DFT results

* Al₂CO (space group P6̄m2, #187): PET-OMat-S (machine-learned potential) volume 10.7 Å³ per atom
* Al4BAs5 (space group R3m): PET-OMat-S (machine-learned potential) volume 21.7 Å³ per atom
* AgPb3 (space group Fm-3m): PBE volume 28.4 Å³ per atom
* AlGaSe₃ (space group R3c, #161): PBE volume 21.7 Å³ per atom